Computed values

compound; space group; case; theory; remark; result; experiment
Ga4AlSr; P6/mmm, hexagonal; -; HISS; doubtful; electronic DOS in a window of about ±0.2 eV centered on the Fermi energy 0.320 states/eV per atom; -
Nb2MoCu; P4/mmm; -; DFT-PBEsol; -; "electronic DOS in a window of about ±0.2 eV centered on the Fermi energy 0.810 states/eV per atom; ⟨vF⟩ 3.437 10⁵ m/s; Drude plasma energy ħω_p averaged over directions 5.398 eV; in-plane Drude plasma frequency 5.250 eV; intraband plasma frequency ωp (E ∥ c) 5.682 eV; bulk resistivity × MFP, directional mean 8.329 10⁻¹⁶ Ω m²"; -
GaAgSc; P-6m2, hexagonal; -; AM05; -; "electronic DOS in a window of about ±0.2 eV centered on the Fermi energy 0.717 states/eV per atom; ⟨vF⟩ 4.297 10⁵ m/s"; -
HfSi; Cmcm; -; DFT-HSE06; -; electronic DOS in a window of about ±0.2 eV centered on the Fermi energy 0.209 states/eV per atom; -
V2TiN; P4/nmm, tetragonal; -; DFT-HSE06; -; electronic DOS in a window of about ±0.2 eV centered on the Fermi energy 0.522 states/eV per atom; -
NbMo2C2N; Amm2; -; DFT-r2SCAN; -; "electronic DOS in a window of about ±0.2 eV centered on the Fermi energy 0.177 states/eV per atom; shear modulus (VRH average) 236.4 GPa; E_VRH 578.1 GPa; isotropic Poisson ratio (VRH) 0.223; longitudinal sound speed in the polycrystalline material 8.845 km s⁻¹; polycrystalline transverse sound velocity 5.282 km s⁻¹"; -
Cd2Pd2MgBa; P-3m1, trigonal; lattice parameters set to BaMgPd2Zn2 values; DFT-r2SCAN; -; electronic DOS in a window of about ±0.2 eV centered on the Fermi energy 0.371 states/eV per atom; -
ordered NbAs0.25P0.75; C2, monoclinic; (001) plane strained biaxially by +1.5%; optB88-vdW; -; electronic DOS in a window of about ±0.2 eV centered on the Fermi energy 0.148 states/eV per atom; -
aluminum diboride; P6/mmm, hexagonal; +2.4% [11-20] uniaxial strain; DFT-r2SCAN; -; "electronic DOS in a window of about ±0.2 eV centered on the Fermi energy 0.116 states/eV per atom; E_strain 8.818 meV per atom; uniaxial stress σ (positive in tension) 13.39 GPa"; -
PtFe3B2; Fmm2, orthorhombic; -; DFT (LDA); -; "electronic DOS in a window of about ±0.2 eV centered on the Fermi energy 0.710 states/eV per atom; spin polarisation near the Fermi level -24.61 %; largest atomic spin magnetic moment 2.049 μ_B"; -
PbTa2; I4/mmm, tetragonal; -; DFT (LDA); -; "electronic DOS in a window of about ±0.2 eV centered on the Fermi energy 0.424 states/eV per atom; ⟨vF⟩ 5.356 10⁵ m/s"; -
FeBi3O; Pm-3m, cubic; lattice parameters set to Bi3GaO values; DFT (LDA); -; "electronic DOS in a window of about ±0.2 eV centered on the Fermi energy 1.583 states/eV per atom; spin polarisation near the Fermi level -58.52 %; largest atomic spin magnetic moment 2.865 μ_B"; -
W3VCN; Imm2; +3% biaxial strain in the (010) plane; DFT-r2SCAN; -; "electronic DOS in a window of about ±0.2 eV centered on the Fermi energy 0.402 states/eV per atom; E_strain 45.44 meV per atom; mean in-plane normal stress in the tension-positive convention 19.29 GPa"; -
CuAgBa2P2; P-6m2, hexagonal; -; DFT-r2SCAN; -; electronic DOS in a window of about ±0.2 eV centered on the Fermi energy 0.049 states/eV per atom; -
Sb4AlP4As; I-4m2, tetragonal; lattice parameters set to In4AlP4As values; SCAN+rVV10; doubtful; electronic DOS in a window of about ±0.2 eV centered on the Fermi energy 0.390 states/eV per atom; -
YAgMgCa; F-43m, cubic; -; DFT-PBEsol; -; "electronic DOS in a window of about ±0.2 eV centered on the Fermi energy 0.740 states/eV per atom; ⟨vF⟩ 3.987 10⁵ m/s; shear modulus (VRH average) 20.60 GPa; E_VRH 53.60 GPa; elastic modulus C11 61.22 GPa; elastic modulus C12 36.63 GPa"; -
VPd2Au; P4/mmm; -; DFT (LDA); -; "electronic DOS in a window of about ±0.2 eV centered on the Fermi energy 0.893 states/eV per atom; ⟨vF⟩ 3.862 10⁵ m/s; shear modulus (VRH average) 70.37 GPa; E_VRH 190.5 GPa; elastic modulus C11 355.4 GPa; elastic modulus C12 130.6 GPa"; -
BaMgZnAl; F-43m; at 1.5 GPa; DFT-PBEsol; -; "electronic DOS in a window of about ±0.2 eV centered on the Fermi energy 0.473 states/eV per atom; ⟨vF⟩ 6.714 10⁵ m/s"; -
W5NbTa2; P-4m2, tetragonal; -; rev-vdW-DF2; -; electronic DOS in a window of about ±0.2 eV centered on the Fermi energy 0.496 states/eV per atom; -
GaCuMg; P-62m, hexagonal; -; MS1; -; electronic DOS in a window of about ±0.2 eV centered on the Fermi energy 0.321 states/eV per atom; -
L10 NiFe; P4/mmm; -; TPSS; -; "electronic DOS in a window of about ±0.2 eV centered on the Fermi energy 0.603 states/eV per atom; ⟨vF⟩ 4.757 10⁵ m/s; spin polarisation near the Fermi level -43.35 %; largest atomic spin magnetic moment 2.633 μ_B"; Fe0.5Ni0.5 (alloy, Fm-3m): ordered moment 2.54 μB (single crystal, for Fe, 300 K, disordered, neutron scattering)
Rh2Pt; Cmcm, orthorhombic; -; DFT-PBEsol; -; "electronic DOS in a window of about ±0.2 eV centered on the Fermi energy 1.838 states/eV per atom; shear modulus (VRH average) 100.6 GPa; E_VRH 270.6 GPa; Drude plasma energy ħω_p averaged over directions 7.192 eV; bulk resistivity × MFP, directional mean 4.092 10⁻¹⁶ Ω m²; isotropic Poisson ratio (VRH) 0.345"; -
PdRhO2 delafossite; -; -; HISS+SOC; -; electronic DOS in a window of about ±0.2 eV centered on the Fermi energy 0.078 states/eV per atom; -
PdHf; P2_1/m, monoclinic; -; DFT-HSE06; -; "electronic DOS in a window of about ±0.2 eV centered on the Fermi energy 0.453 states/eV per atom; ⟨vF⟩ 3.874 10⁵ m/s"; -